formula, space group, case, theory, mean outward shift of the defect site's first shell of neighbours [Å], largest shift of a host atom [Å]
NaLiTaNbO6, R3, "neutral Nb-on-Na antisite, 40-atom cell", PBEsol, -0.206, 0.292